First-principles data

According to HISS+SOC, a (010)-oriented film of TlCdSb (approximately 10 Å thick, with In on the outermost Tl sites) has an electron affinity of 3.9 eV.